According to HSE06 on r²SCAN geometries, an In atom (bonded to 6 O; 2.70 Å from the defect) at an O vacancy holding two H (charge +2; as one H on metal and a hydroxyl; the missing O was bonded to 2 In, 1 Ga and 1 Zn; nearest metals Ga at 1.9 Å, Zn at 2.4 Å, In at 2.7 Å, In at 3.0 Å and In at 3.7 Å) in a-InGaZnO (In:Ga:Zn = 3:2:1) (remark: such values missed their lab check, which had only other elements; a learned potential made the glass; the sign means little, as η is near 1) has a ¹¹⁵In quadrupolar coupling constant C_Q of -257 MHz. According to r2SCAN, an In atom (bonded to 6 O; 3.86 Å from the defect) at an O vacancy (charge 0; the missing O was bonded to 1 In and 2 Ga; nearest metals In at 1.5 Å, Ga at 1.7 Å, Ga at 2.8 Å, Zn at 3.2 Å and Zn at 3.3 Å) in a-InGaZnO (In:Ga:Zn = 2:1:1) (remark: such values missed their lab check, which had only other elements; a learned potential made the glass) has a ¹¹⁵In quadrupolar coupling constant C_Q of 159 MHz and a ηQ of 0.61. At the r2SCAN level, an In atom (bonded to 6 O; 3.91 Å from the defect) at an O vacancy holding one H (charge -1; as H on metal; the missing O was bonded to 2 In and 1 Ga; nearest metals Ga at 1.7 Å, In at 1.8 Å, In at 2.2 Å, Ga at 3.3 Å and Zn at 3.5 Å) in melt-quenched amorphous InGaZnO₄ (quench rate 3 K/ps) (remark: such values missed their lab check, which had only other elements; a learned potential made the glass; it may ionize in a larger cell; metals trap two of the electrons, and in HSE06 such forms are almost never as stable as charge +1) shows a ¹¹⁵In quadrupolar coupling constant C_Q of 101 MHz and a ηQ of 0.45. At the LAK on r²SCAN geometries level, an In atom (bonded to 6 O; 2.94 Å from the defect) at interstitial H (charge +1; as a hydroxyl; nearest metals Zn at 2.4 Å, Zn at 2.5 Å, In at 2.6 Å, In at 2.7 Å and In at 2.9 Å) in amorphous In-Zn mixed oxide with a molar In-to-Zn ratio of 2:1 (remark: such values missed their lab check, which had only other elements; a learned potential made the glass) shows a ¹¹⁵In quadrupolar coupling constant C_Q of -283 MHz. At the r2SCAN level, an In atom (bonded to 5 O; 2.73 Å from the defect) at an O vacancy (charge 0; the missing O was bonded to 3 In and 1 Zn; nearest metals Zn at 1.9 Å, In at 2.1 Å, In at 2.2 Å, In at 2.7 Å and Zn at 3.3 Å) in amorphous In-Zn oxide (In:Zn = 1:1) (remark: such values missed their lab check, which had only other elements; a learned potential made the glass; the structure isn't a minimum in HSE06; it may ionize in a larger cell) shows a ¹¹⁵In quadrupolar coupling constant C_Q of -267 MHz and a ηQ of 0.47. According to r2SCAN, an In atom (bonded to 6 O at 2.09 to 2.40 Å) in a-InGaZnO (In:Ga:Zn = 4:1:1) (melt-quench model no. 3, without defects) (remark: such values missed their lab check, which had only other elements; a learned potential made the glass) has a ¹¹⁵In quadrupolar coupling constant C_Q of -120 MHz and a ηQ of 0.73. At the HSE06 on r²SCAN geometries level, an In atom (bonded to 5 O; 3.59 Å from the defect) at interstitial H (charge -1; as a hydroxyl; nearest metals Ga at 2.4 Å, In at 2.6 Å, In at 2.7 Å, Zn at 3.3 Å and In at 3.6 Å) in a-InGaZnO (In:Ga:Zn = 3:1:2) (remark: such values missed their lab check, which had only other elements; a learned potential made the glass; it may ionize in a larger cell; metals trap two of the electrons, and in HSE06 such forms are almost never as stable as charge +1) shows a ¹¹⁵In quadrupolar coupling constant C_Q of -220 MHz. At the LAK on r²SCAN geometries level, an In atom (neighbours O at 1.98, 2.05, 2.08 and 2.10 Å; nearest metal Ga at 3.17 Å; 3.45 Å from the defect) at interstitial H (charge +1; as a hydroxyl; nearest metals In at 2.6 Å, In at 2.6 Å, Ga at 2.7 Å, In at 3.1 Å and Zn at 3.2 Å) in a-InGaZnO (In:Ga:Zn = 10:1:1) (remark: such values missed their lab check, which had only other elements; a learned potential made the glass; the sign means little, as η is near 1) shows a ¹¹⁵In quadrupolar coupling constant C_Q of 224 MHz and a ηQ of 0.99. According to LAK on r²SCAN geometries, an In atom (bonded to 6 O at 2.11 to 2.29 Å) in a-InGaZnO (In:Ga:Zn = 1:2:1) (melt-quench model no. 2, without defects) (remark: such values missed their lab check, which had only other elements; a learned potential made the glass) has a ¹¹⁵In quadrupolar coupling constant C_Q of 188 MHz. According to HSE06 on r²SCAN geometries, an In atom (with a share of the trapped electrons; neighbours O at 2.02, 2.16, 2.38 and 2.53 Å; nearest metal In at 2.94 Å; 1.75 Å from the defect) at an O vacancy (charge 0; the missing O was bonded to 4 In; nearest metals In at 1.7 Å, In at 2.1 Å, In at 2.5 Å, In at 2.6 Å and Ga at 3.8 Å) in amorphous In-Ga mixed oxide with a molar In-to-Ga ratio of 1:1 (remark: such values missed their lab check, which had only other elements; a learned potential made the glass; includes a lasting rearrangement of the glass) has a ¹¹⁵In quadrupolar coupling constant C_Q of -431 MHz and a ηQ of 0.44. At the r2SCAN level, an In atom (bonded to 5 O; 3.12 Å from the defect) at interstitial H (charge -1; as H on metal; nearest metals In at 1.8 Å, In at 2.0 Å, In at 3.1 Å, In at 3.4 Å and In at 3.4 Å) in amorphous In2O3 (remark: such values missed their lab check, which had only other elements; a learned potential made the glass; usually not the lowest form at this charge; includes a lasting rearrangement of the glass) shows a ¹¹⁵In quadrupolar coupling constant C_Q of 237 MHz and a ηQ of 0.82. At the HSE06 on r²SCAN geometries level, an In atom (neighbours O at 2.06, 2.10, 2.12 and 2.15 Å; H at 1.88 Å; nearest metal Ga at 3.18 Å; 1.88 Å from the defect) at interstitial H (charge -1; as H on metal; nearest metals In at 1.9 Å, In at 1.9 Å, In at 2.8 Å, In at 3.0 Å and In at 3.3 Å) in amorphous In-Ga oxide (In:Ga = 2:1) (remark: such values missed their lab check, which had only other elements; a learned potential made the glass; usually not the lowest form at this charge; includes a lasting rearrangement of the glass) shows a ¹¹⁵In quadrupolar coupling constant C_Q of 199 MHz and a ηQ of 0.59. At the r2SCAN level, an In atom (bonded to 5 O; 2.93 Å from the defect) at interstitial H (charge +1; as a hydroxyl; nearest metals In at 2.7 Å, In at 2.8 Å, In at 2.9 Å, In at 2.9 Å and In at 3.0 Å) in a-InGaZnO (In:Ga:Zn = 2:3:1) (remark: such values missed their lab check, which had only other elements; a learned potential made the glass; the sign means little, as η is near 1) shows a ¹¹⁵In quadrupolar coupling constant C_Q of -68 MHz and a ηQ of 0.91. At the r2SCAN level, an In atom (bonded to 4 O and 1 H; to 5 O without the defect; 2.20 Å from the defect) at an O vacancy holding one H (charge +1; as H on metal; the missing O was bonded to 1 In and 3 Zn; nearest metals Zn at 1.7 Å, Zn at 1.9 Å, In at 2.2 Å, Zn at 2.5 Å and Ga at 3.6 Å) in amorphous In-Ga-Zn oxide (In:Ga:Zn = 1:1:4) (remark: such values missed their lab check, which had only other elements; a learned potential made the glass) shows a ¹¹⁵In quadrupolar coupling constant C_Q of -241 MHz and a ηQ of 0.75. At the LAK on r²SCAN geometries level, an In atom (bonded to 6 O; to 5 O without the defect; 2.60 Å from the defect) at an O vacancy (charge +2; the missing O was bonded to 3 In and 1 Ga; nearest metals In at 2.3 Å, In at 2.3 Å, Ga at 2.5 Å, In at 2.6 Å and In at 3.4 Å) in a-InGaZnO (In:Ga:Zn = 5:1:3) (remark: such values missed their lab check, which had only other elements; a learned potential made the glass) shows a ¹¹⁵In quadrupolar coupling constant C_Q of -235 MHz. At the LAK on r²SCAN geometries level, an In atom (bonded to 5 O; to 6 O without the defect; 2.52 Å from the defect) at an O vacancy holding one H (charge +1; as H on metal; the missing O was bonded to 3 In and 1 Ga; nearest metals Ga at 1.7 Å, In at 2.2 Å, In at 2.5 Å, Ga at 3.3 Å and In at 3.4 Å) in amorphous In-Ga oxide (In:Ga = 3:1) (remark: such values missed their lab check, which had only other elements; a learned potential made the glass) shows a ¹¹⁵In quadrupolar coupling constant C_Q of 131 MHz. According to HSE06 on r²SCAN geometries, an In atom (bonded to 6 O at 2.13 to 2.34 Å) in amorphous In-Zn oxide (In:Zn = 5:1) (defect-free, quenched sample 2) (remark: such values missed their lab check, which had only other elements; a learned potential made the glass) has a ¹¹⁵In quadrupolar coupling constant C_Q of -101 MHz. At the r2SCAN level, an In atom (bonded to 5 O at 2.10 to 2.25 Å) in a-InGaZnO (In:Ga:Zn = 1:1:2) (melt-quench model no. 1, without defects) (remark: such values missed their lab check, which had only other elements; a learned potential made the glass; the sign means little, as η is near 1) shows a ¹¹⁵In quadrupolar coupling constant C_Q of 212 MHz and a ηQ of 0.92. At the LAK on r²SCAN geometries level, an In atom (bonded to 5 O; 3.51 Å from the defect) at interstitial H (charge +1; as a hydroxyl; nearest metals In at 2.4 Å, In at 2.8 Å, Zn at 2.8 Å, In at 2.8 Å and In at 2.9 Å) in a-InGaZnO (In:Ga:Zn = 3:1:1) (remark: such values missed their lab check, which had only other elements; a learned potential made the glass) shows a ¹¹⁵In quadrupolar coupling constant C_Q of 245 MHz. At the LAK on r²SCAN geometries level, an In atom (with a share of the trapped electrons; neighbours O at 2.16, 2.17, 2.21 and 2.25 Å; nearest metal Zn at 2.62 Å; 2.85 Å from the defect) at interstitial H (charge -1; as a hydroxyl; nearest metals Zn at 2.4 Å, Zn at 2.4 Å, Zn at 2.6 Å, In at 2.9 Å and In at 3.0 Å) in a-InGaZnO (In:Ga:Zn = 2:1:2) (remark: such values missed their lab check, which had only other elements; a learned potential made the glass; it may ionize in a larger cell; metals trap two of the electrons, and in HSE06 such forms are almost never as stable as charge +1; includes a lasting rearrangement of the glass) shows a ¹¹⁵In quadrupolar coupling constant C_Q of -215 MHz and a ηQ of 0.51. According to r2SCAN, an In atom (with a share of the trapped electrons; neighbours O at 2.11, 2.17, 2.19, 2.24 and 2.27 Å; nearest metal In at 2.75 Å; 6.0 Å from the defect) at an O vacancy holding one H (charge -1; as H on metal; the missing O was bonded to 4 Ga; nearest metals Ga at 1.7 Å, Ga at 2.0 Å, Ga at 2.2 Å, Ga at 2.2 Å and Ga at 3.3 Å) in amorphous In-Ga oxide (In:Ga = 1:2) (remark: such values missed their lab check, which had only other elements; a learned potential made the glass; it may ionize in a larger cell; metals trap two of the electrons, and in HSE06 such forms are almost never as stable as charge +1) has a ¹¹⁵In quadrupolar coupling constant C_Q of 175 MHz and a ηQ of 0.20. According to LAK on r²SCAN geometries, an In atom (with a share of the trapped electrons; neighbours O at 2.07, 2.12, 2.15 and 2.21 Å; nearest metal Zn at 2.84 Å; 2.03 Å from the defect) at an O vacancy (charge 0; the missing O was bonded to 2 In and 2 Zn; nearest metals Zn at 1.6 Å, In at 2.0 Å, Zn at 2.2 Å, In at 2.6 Å and Zn at 2.7 Å) in amorphous In-Zn oxide (In:Zn = 1:3) (remark: such values missed their lab check, which had only other elements; a learned potential made the glass; it may ionize in a larger cell; the sign means little, as η is near 1) has a ¹¹⁵In quadrupolar coupling constant C_Q of 147 MHz and a ηQ of 0.94. At the HSE06 on r²SCAN geometries level, an In atom (bonded to 6 O; 3.73 Å from the defect) at an O vacancy holding two H (charge +2; as one H on metal and a hydroxyl; the missing O was bonded to 2 In and 2 Ga; nearest metals Ga at 1.8 Å, Ga at 2.2 Å, In at 2.4 Å, In at 2.5 Å and Zn at 3.5 Å) in amorphous In-Ga-Zn oxide (In:Ga:Zn = 4:2:3) (remark: such values missed their lab check, which had only other elements; a learned potential made the glass) shows a ¹¹⁵In quadrupolar coupling constant C_Q of -118 MHz.